Q: What does DD-r²SCAN give for P replacing Si in β-Si₃N₄ (spin-polarized, total moment 0 μB at charge state -1 and 1 μB at charge state -2) (remark: it has rearranged away from the named sites; one charge is never the lowest (negative U); such values missed their lab check)?
A: The vertical photoionization energy (electron release from charge -2) is 3.40 eV and the vertical emission energy if radiative (hole capture at charge -2) is 3.55 eV.

Task: estimate the LAK on r²SCAN geometries result for an O atom (bonded to 2 In, 1 Ga and 1 Zn; to 1 In, 1 Ga and 1 Zn without the defect; 3.41 Å from the defect) at an O vacancy (charge 0; the missing O was bonded to 2 Ga and 1 Zn; nearest metals Zn at 1.4 Å, Ga at 1.7 Å, Ga at 2.8 Å, Ga at 3.6 Å and In at 3.7 Å) in low-density non-crystalline InGaZnO₄ (mass density 5.24 g/cm³) (remark: such values missed their lab check; a learned potential made the glass).
Answer: quadrupole coupling C_Q of ¹⁷O 1.71 MHz

Task: estimate the scalar-relativistic PBE0 result for the V–Br pair (neutral atoms, isolated) (most stable electronic state found within the spin-unrestricted approach) (remark: unlike r2SCAN's).
Answer: net number of unpaired spins (1.2 Å apart) 2, net number of unpaired spins (1.3 Å apart) 2, net number of unpaired spins (1.4 Å apart) 2 and net number of unpaired spins (1.5 Å apart) 2

Q: What does r2SCAN give for slip by 1/3[2-1-10] on (0001) in InAs (P6₃mc, #186) (cut between bilayers, i.e. shuffle set) (remark: not checked against measurements)?
A: The unstable stacking fault energy (also relaxed sideways) is 787 mJ/m² and the fraction of the slip at the energy's maximum (also relaxed sideways) is 0.5.

Task: estimate the rev-vdW-DF2 result for the band of the bend of OH bonded to Si (mixed with the Si-O stretch of OH bonded to Si; motion of the slab's own bonds; the 2nd highest in wavenumber of 3 such; one mode per cell) at the reacting site before the step O-H* + SiMe3Cl → O-SiMe3* + HCl on amorphous SiO2 with 4.1 OH per nm² (1.5 nm² cell) (remark: such values missed their lab check in r2SCAN+rVV10; one small patch, and a learned potential made the glass).
Answer: harmonic wavenumber 945 cm-1

Task: estimate the PBEsol (partly with r²SCAN force constants) + T-matrix and Boltzmann transport result for F replacing C in 4H-SiC (P6₃mc, #186) (4H, C(h) site, q = -1, F off-center, no phonon–carrier scattering, defect density 1e20 cm⁻³, orientational average) (remark: the same calculation in r2SCAN missed its lab check on dopants that give free carriers; the defect's scattering is probably a little low; from a small supercell, whose images affect the defect strongly).
Answer: lattice thermal conductivity at 300 K (with only the defect's force-constant change) 153 W/(m K)

Q: What does CCSD(T)//PBE0-D3(BJ) give for the gas-phase reaction BCl2(OtBu) → BCl2 + OtBu (remark: not checked against measurements)?
A: The bond dissociation enthalpy at 298 K is 567.9 kJ/mol.

Task: estimate the G0W0 from r²SCAN + r²SCAN relaxation energies result for a W interstitial defect in AlAs (remark: a lower state may be missing; spin-orbit coupling matters here, and is left out; less sure for a partly filled d or f shell; not converged with the cell's size; not checked against measurements).
Answer: transition level above valence band (+1/0) 1.27 eV

Task: estimate the r²SCAN+rVV10 result for In-Lu co-doped wurtzite AlN with 4.17% In and 4.17% Lu on the cation sites (σ = 0, single SQS configuration, Al₄₄In₂Lu₂N₄₈).
Answer: effective coordination number of Al 4.0, mean bond length of Al 1.896 Å, effective coordination number of In 4.0, mean bond length of In 2.112 Å, effective coordination number of Lu 4.0 and mean bond length of Lu 2.132 Å

Task: estimate the one-shot HSE06 on r²SCAN+rVV10 orbitals and geometries result for an unsupported 8-cation-layer (101) slab cleaved from ferroelectric o-HfO₂ (Pca21) (polar c axis, 1 O replaced by N on the positive surface and as many H⁺ adsorbed on the negative surface per 36 Å² cell) (remark: this method missed its lab check; sensitive to the arrangement of H; the k-mesh can miss a band edge).
Answer: ionisation energy (from the bulk band edge, polarization's positive face) 7.59 eV and ionisation energy (from the bulk band edge, polarization's negative face) 6.83 eV

Q: What does rev-vdW-DF2//r²SCAN+rVV10 give for the reaction BuCCH → C6H9* + H* (by C-H scission, on the surface's metal atoms; BuCCH = 1-hexyne) on bare TiN(100) (1.16 nm² cell) (remark: r2SCAN+rVV10 missed its lab check on barriers)?
A: The activation barrier (from the adsorbed state) is 1.08 eV and the transition-state energy (relative to the separated reactants) is 0.30 eV.

Q: What does harmonic transition-state theory on optB88-vdW//rev-vdW-DF2 give for the dissociation of adsorbed SiH₂N(CH₃)₂ into adsorbed SiHN(CH₃)₂ and H on Si/Ti-terminated C54 TiSi₂(131) (a < b < c setting) (remark: the same calculation in rev-vdW-DF2 missed its lab check on barriers)?
A: The log10 of the forward rate constant in s⁻¹ (200 °C) is 5.6, the log10 of the forward rate constant in s⁻¹ (300 °C) is 7.0, the log10 of the forward rate constant in s⁻¹ (400 °C) is 8.1 and the log10 of the backward rate constant in s⁻¹ (300 °C, per site at unit coverages) is 6.9.

Task: estimate the ωB97M-V//PBE0-D3(BJ) result for the gas-phase reaction Ga(NHMe)3 → Ga(NHMe)2 + NHMe (remark: not checked against measurements).
Answer: bond dissociation enthalpy at 298 K 338.6 kJ/mol, Gibbs energy of reaction at 298 K and 1 bar 287 kJ/mol, Gibbs energy of reaction at 500 K and 1 bar 249 kJ/mol and Gibbs energy of reaction at 700 K and 1 bar 212 kJ/mol

Task: estimate the HSE06 on r²SCAN+rVV10 geometries result for monoclinic (P21/c) HfO2 with Ce on 6.25% of the cation sites (clamped to the polar phase's (111) plane at 0% biaxial strain, in its own lowest orientation, one quasi-random Hf30Ce2O64 cell) (remark: not checked against measurements; the monoclinic phase is strongly distorted).
Answer: calculated band gap (counting any defect levels) 4.16 eV

Q: What does r²SCAN on rescaled PBEsol geometries give for a free-standing 0.4 nm thick (110) film of CoAl (Pm3̄m, #221) (thickness of 2 atomic planes) (remark: this method missed its lab check on elements' work functions)?
A: The work function is 4.55 eV.

Q: What does r²SCAN+rVV10 give for TiBr₄ adsorbed on the clean, buckled-dimer Ge(100)-p(2×2) surface (adsorbed without dissociation, 0.78/nm²)?
A: The deformation energy of the surface is 0.51 eV, the deformation energy of the adsorbate is 1.62 eV, the interaction energy of the deformed adsorbate and surface is -3.58 eV, the nonlocal dispersion term of the adsorption energy is -0.51 eV, the zero-point energy change on adsorption is 0.00 eV and the highest harmonic wavenumber of the adsorbate is 361 cm-1.

Q: What does dielectric-dependent range-separated hybrid r²SCAN give for free-standing puckered GeSe ML with O at one Se site (remark: the defect holds the carrier little better than the perfect sheet does; one charge is never the lowest in HSE06 (negative U); such values missed their lab check)?
A: The transition level above valence band (0/-1) is 2.25 eV, the transition level below conduction band (0/-1) is 0.40 eV and the transition level relative to the vacuum level (0/-1) is -3.26 eV.

Q: What does r²SCAN-D4//ωB97X-D3(BJ) give for the gas-phase dissociative electron attachment e⁻ + GeCl(NMe2)2 → Ge(NMe2)2 + Cl⁻ (remark: not checked against measurements)?
A: The thermochemical threshold energy at 0 K is -1.14 eV.

Q: What does binary-encounter-Bethe (BEB) theory on Hartree-Fock orbitals with an ωB97M-V threshold give for gaseous HfOF2 (name: difluorooxohafnium) (remark: not checked against measurements; Hartree-Fock's electronic state may differ from DFT's)?
A: The total electron-impact ionization cross section at 12 eV is 0.155 Å², the total electron-impact ionization cross section at 15 eV is 0.722 Å², the total electron-impact ionization cross section at 20 eV is 1.90 Å², the total electron-impact ionization cross section at 30 eV is 4.05 Å², the total electron-impact ionization cross section at 50 eV is 6.13 Å² and the total electron-impact ionization cross section at 70 eV is 7.00 Å².

Task: estimate the rev-vdW-DF2 result for c-[C(C)CHCHCHCH]* → CHCHCHCHCC* on Mo(110) (remark: this method missed its lab check).
Answer: activation barrier from the adsorbed reactant 0.40 eV

Q: What does r²SCAN+rVV10 give for the coherent Mg/TiC(100) film-substrate system, with Mg strained to the bare substrate (3 atomic layers thick)?
A: The work function is 3.83 eV, the shortest distance from the first layer to substrate C is 2.19 Å and the magnitude of the top layer's Hirshfeld spin moment per atom is 0.00 μB.

Task: estimate the HSE06 result for wurtzite AlN with Si on 2.08% of the cation sites and C on 2.08% of the anion sites (stress-free, one quasi-random Al47SiCN47 cell, single domain) (remark: not checked against measurements).
Answer: elastic constant C11 408 GPa, elastic constant C12 140 GPa, elastic constant C13 109 GPa, elastic constant C33 381 GPa and elastic constant C44 123 GPa

Q: What does binary-encounter-Bethe (BEB) theory on Hartree-Fock orbitals with an ωB97M-V threshold give for gaseous PtF3 (name: platinum trifluoride) (remark: not checked against measurements; Hartree-Fock's electronic state may differ from DFT's)?
A: The total electron-impact ionization cross section at 15 eV is 0.0717 Å², the total electron-impact ionization cross section at 20 eV is 0.874 Å², the total electron-impact ionization cross section at 30 eV is 3.17 Å², the total electron-impact ionization cross section at 50 eV is 5.65 Å², the total electron-impact ionization cross section at 70 eV is 6.70 Å² and the total electron-impact ionization cross section at 100 eV is 7.22 Å².

Task: estimate the RPBE//rev-vdW-DF2 result for Zn(C₂H₅)(acac)(ads) → Zn(C₂H₅)(ads) + acac(ads) on Ni(111) (acac: acetylacetonate) (remark: no saddle was found on the path; the reactant is unbound in this method, so this means little).
Answer: energy of the proposed path's top above the adsorbed reactant 0.02 eV

Q: What does optB88-vdW//r²SCAN+rVV10 give for the reaction NiCp2 → Ni(C5H5)* + C5H5* (NiCp2 = bis(cyclopentadienyl)nickel) on bare (0001) face of ruthenium (in-plane cell area 1.01 nm²) (remark: r2SCAN+rVV10 missed its lab check on barriers; a higher saddle may lie on the way; crowded by its periodic images)?
A: The transition-state energy (relative to the separated reactants) is -3.29 eV.

Task: estimate the r²SCAN-D4//ωB97X-D3(BJ) result for the gas-phase dissociative electron attachment e⁻ + ZnMeCl → ZnMe⁻ + Cl (remark: not checked against measurements).
Answer: thermochemical threshold energy at 0 K 3.93 eV

Q: What does PBEsol + Boltzmann transport with a constant mean free path give for Sr₃Sn₅ (Cmcm, #63) (r2SCAN-optimized geometry with lattice parameters b < a < c) (remark: the same calculation in r2SCAN missed its lab check)?
A: The apparent carrier density from the size of the mean Hall coefficient at 295 K is 8.52 ×10²² cm⁻³ and the Hall mobility at 295 K per nm of mean free path is 0.231 cm²/(V s).

Q: What does LAK on r²SCAN geometries give for an In atom (neighbours O at 2.03, 2.07, 2.09, 2.21 and 2.28 Å; nearest metal Zn at 2.93 Å; 2.31 Å from the defect) at an O vacancy (charge +1; the missing O was bonded to 1 In and 2 Ga; nearest metals Ga at 1.8 Å, Ga at 2.0 Å, In at 2.3 Å, Ga at 3.4 Å and Zn at 3.6 Å) in In-Ga-Zn oxide (amorphous, 2:3:1 metal atomic ratio) (remark: not checked against measurements; a learned potential made the glass; the isotropic part lacks core polarization; this form is never the stable one in HSE06)?
A: The isotropic ¹¹⁵In hyperfine coupling is 84.0 MHz, the principal ¹¹⁵In hyperfine value (smallest in size) is 78.0 MHz, the principal ¹¹⁵In hyperfine value (middle in size) is 79.0 MHz and the principal ¹¹⁵In hyperfine value (largest in size) is 96.0 MHz.

Task: estimate the r²SCAN+rVV10 result for brookite TiO2 with 1 Al for Ti and 1 Ta for Ti in 8 formula units (relaxed to zero stress, lowest-energy configuration sampled, SG P1) (remark: not checked against measurements; the brookite cell's phonons weren't tested).
Answer: mean bond length of Al 1.905 Å, effective coordination number of Al 6, mean bond length of Ta 1.970 Å, effective coordination number of Ta 5.8, mean bond length of Ti 1.941 Å and effective coordination number of Ti 5.7

Task: estimate the DD-r²SCAN result for O replacing N in AlN (lowest-energy configuration for each charge state) (remark: not checked against measurements).
Answer: relaxation volume (charge -1, Fermi level at the valence band top) 5.1 Å³, relaxation volume (charge -1, Fermi level at the conduction band bottom) -2.0 Å³, slope of the formation energy with tensile biaxial strain in the (001) plane (charge -1, Fermi level at the valence band top) -162 meV/%, slope of the formation energy with tensile strain under uniaxial stress along [100] (charge -1, Fermi level at the valence band top, minimum over orientations) -74 meV/% and slope of the formation energy with tensile strain under uniaxial stress along [100] (charge -1, Fermi level at the valence band top, maximum over orientations) -26 meV/%

Task: estimate the rev-vdW-DF2//r²SCAN+rVV10 result for the etch step F(g) → F (on the site's own Ge), with the surface's Ge-F parted (the first reaction of F• near the Ge-Si back bond of (*Si)GeF3; once the site has reacted with 2 F2) on (100)-(2×1) Si₀.₅Ge₀.₅ with one F on each dimer atom (initial Ge site coordination: 3 F at 1.70/1.74/1.75 Å + 1 Si at 2.38 Å, A_cell = 1.22 nm²) (remark: not checked against measurements; its electronic state is in doubt; one random arrangement of the alloy).
Answer: reaction energy (from the separated reactants to the product) -3.86 eV

Task: estimate the r²SCAN with a full core hole result for an O atom (neighbours Ga at 1.83 Å (which has 4 O), Zn at 2.02 Å (4 O), In at 2.22 Å (5 O), In at 2.41 Å (6 O); 3.08 Å from the defect) at an O vacancy (charge +2; the missing O was bonded to 2 In, 1 Ga and 1 Zn; nearest metals Zn at 2.1 Å, In at 2.5 Å, In at 2.5 Å, Ga at 2.7 Å and In at 3.5 Å) in amorphous In-Ga-Zn oxide (In:Ga:Zn = 3:1:1) (remark: such values missed their lab check; a learned potential made the glass; includes a lasting rearrangement of the glass).
Answer: shift of the onset of the O K-edge absorption (relative to the same atom without the defect) 0.27 eV and shift of the centroid of the O K-edge absorption (relative to the same atom without the defect) -0.22 eV